DFT results

formula; space group; system; theory; remark; squared Drude plasma energy (along a) [eV²]; squared Drude plasma energy (along b) [eV²]; squared Drude plasma energy (along c) [eV²]
Au2 Ca1; Imma, #74; -; DFT (PBEsol); not checked against measurements; 35.1; 21.8; 26.8
Au3 Hf1; Pmmn, #59; in the setting with a < b; DFT (PBEsol); not checked against measurements; 19.9; 32.7; 12.6
YCoSi2; Cmcm; -; r2SCAN meta-GGA; not checked against measurements; 25.2; 7.98; 33.3